Calculated properties

Task: estimate the r²SCAN+rVV10 result for KInTe2 (space group I4/mcm, tetragonal).
Answer: lattice contribution to the thermal conductivity at 300 K, maximized over direction (Boltzmann equation, r2SCAN functional) 3.10 W m-1 K-1

Q: What does r2SCAN give for ZrNF (zirconium nitride fluoride) (space group P21/c, monoclinic)?
A: The lattice contribution to the thermal conductivity at 300 K, maximized over direction (Boltzmann equation, r2SCAN functional) is 9.19 W m-1 K-1.

Task: estimate the r2SCAN result for Ca3Al2P4 (space group C2/c).
Answer: lattice contribution to the thermal conductivity at 300 K, maximized over direction (Boltzmann equation, r2SCAN functional) 2.94 W m-1 K-1

Q: What does r²SCAN+rVV10 give for AgZnGaTe3 (space group C2221, orthorhombic) (temperature: 300)?
A: The lattice contribution to the thermal conductivity at 300 K, maximized over direction (Boltzmann equation, r2SCAN functional) is 2.96 W m-1 K-1, the κL (avg., isotopically pure, 300 K, r2SCAN-BTE) is 2.67 W m-1 K-1, the four-phonon scattering fraction for heat-carrying modes at 300 K from the Boltzmann transport equation with r2SCAN is 22.1 %, the phonon mean free path at 50% cumulative lattice thermal conductivity at 300 K (BTE, r2SCAN) is 94.4 nm, the aa component of the lattice thermal conductivity tensor at 300 K (BTE with r2SCAN force constants) is 2.11 W m-1 K-1 and the κph(300 K) parallel to b from the Peierls–Boltzmann equation at the r²SCAN level is 2.88 W m-1 K-1.

Task: estimate the r2SCAN result for MgP2O6 (magnesium metaphosphate) (space group C2/c, monoclinic).
Answer: lattice contribution to the thermal conductivity at 300 K, maximized over direction (Boltzmann equation, r2SCAN functional) 13.27 W m-1 K-1 and r2SCAN gain in phonon thermal conductivity at 300 K with all elements monoisotopic 0.49 %

Q: What does r2SCAN give for orthorhombic LaScO3 (space group Pnma)?
A: The lattice contribution to the thermal conductivity at 300 K, maximized over direction (Boltzmann equation, r2SCAN functional) is 5.50 W m-1 K-1.

Q: What does r2SCAN give for LiIn5S8 (space group F-43m, cubic)?
A: The lattice contribution to the thermal conductivity at 300 K, maximized over direction (Boltzmann equation, r2SCAN functional) is 3.90 W m-1 K-1.

Task: estimate the r2SCAN result for Cu2InAlO4 (space group P-3m1, trigonal).
Answer: lattice contribution to the thermal conductivity at 300 K, maximized over direction (Boltzmann equation, r2SCAN functional) 22.86 W m-1 K-1 and r2SCAN gain in phonon thermal conductivity at 300 K with all elements monoisotopic 1.57 %

Task: estimate the r2SCAN result for Mg2ZnSeS2 (space group Cmc21, orthorhombic).
Answer: lattice contribution to the thermal conductivity at 300 K, maximized over direction (Boltzmann equation, r2SCAN functional) 12.93 W m-1 K-1

Task: estimate the r²SCAN+rVV10 result for CdIn2S4 (cadmium thioindate) (space group Fd-3m, cubic).
Answer: lattice contribution to the thermal conductivity at 300 K, maximized over direction (Boltzmann equation, r2SCAN functional) 6.14 W m-1 K-1

Task: estimate the r2SCAN result for RaNb2O3(PO4)2 (space group R-3c, rhombohedral).
Answer: lattice contribution to the thermal conductivity at 300 K, maximized over direction (Boltzmann equation, r2SCAN functional) 1.80 W m-1 K-1

Task: estimate the r2SCAN result for Zn3InGaO6 (space group R3m, rhombohedral).
Answer: lattice contribution to the thermal conductivity at 300 K, maximized over direction (Boltzmann equation, r2SCAN functional) 27.76 W m-1 K-1

Q: What does r²SCAN+rVV10 give for ZnS (zinc monosulfide) (space group P6222, hexagonal)?
A: The lattice contribution to the thermal conductivity at 300 K, maximized over direction (Boltzmann equation, r2SCAN functional) is 8.09 W m-1 K-1.

Q: What does r2SCAN give for Zn2SnO4 (space group P4122) (temperature: 300)?
A: The lattice contribution to the thermal conductivity at 300 K, maximized over direction (Boltzmann equation, r2SCAN functional) is 9.61 W m-1 K-1, the κL (avg., isotopically pure, 300 K, r2SCAN-BTE) is 9.51 W m-1 K-1, the four-phonon scattering fraction for heat-carrying modes at 300 K from the Boltzmann transport equation with r2SCAN is 6.8 %, the phonon mean free path at 50% cumulative lattice thermal conductivity at 300 K (BTE, r2SCAN) is 169.6 nm, the aa component of the lattice thermal conductivity tensor at 300 K (BTE with r2SCAN force constants) is 9.30 W m-1 K-1 and the κph(300 K) parallel to b from the Peierls–Boltzmann equation at the r²SCAN level is 9.30 W m-1 K-1.

Q: What does r2SCAN give for SrB2S4 (space group P21/c)?
A: The lattice contribution to the thermal conductivity at 300 K, maximized over direction (Boltzmann equation, r2SCAN functional) is 2.89 W m-1 K-1.

Q: What does r2SCAN give for defect chalcopyrite cadmium gallium telluride (space group I-4, tetragonal)?
A: The lattice contribution to the thermal conductivity at 300 K, maximized over direction (Boltzmann equation, r2SCAN functional) is 4.04 W m-1 K-1.